DFT results

RbYHg₂F₈ (C2/m) was studied in r²SCAN, where its effective electron mass at 25° to the [101] direction equals 0.70 m_e and its effective mass of electrons in the plane perpendicular to that direction equals 0.62 m_e.
Within r²SCAN, Sr₂N₂S (C2/c) is found to have an electron effective mass along the b axis of 1.0 m_e, an electron effective mass at 3° from the normal to the bc plane of 1.2 m_e and an effective mass of electrons at an angle of 3° to the crystallographic c axis of 2.3 m_e.
Within r2SCAN+U, FeV₆Sb₃O₂₄ (R3) is found to have an in-plane (ab) electron effective mass of 2.3 m_e and an electron effective mass along the c axis of 4.1 m_e.
RbCrCl3 (C2/c) was studied in r2SCAN+U+rVV10, where its electron effective mass along the b axis equals 3.6 m_e and its electron mass parallel to the a-axis equals 5.2 m_e.
Li₃Cr₂(PO₄)₂F₂ (P1̄) was studied in r2SCAN+U, where its effective mass mn* for electrons 3° away from the a axis equals 2.0 m_e and its effective electron mass at 16° to the [111] direction equals 18 m_e.
NaInBr₄ (P2₁2₁2₁) was studied in r2SCAN+rVV10, where its electron effective mass along the b axis equals 0.44 m_e, its electron mass parallel to the a-axis equals 0.46 m_e and its electron effective mass along the c axis equals 0.52 m_e.
MgScAlO4 (R3m) was studied in r²SCAN, where its in-plane (ab) electron effective mass equals 1.8 m_e.
Within r2SCAN+rVV10, Rb₄Ta₂S₁₁ (Pca2₁) is found to have an electron effective mass along the c axis of 1.2 m_e, an electron effective mass along the b axis of 2.9 m_e and an electron mass parallel to the a-axis of 7.0 m_e.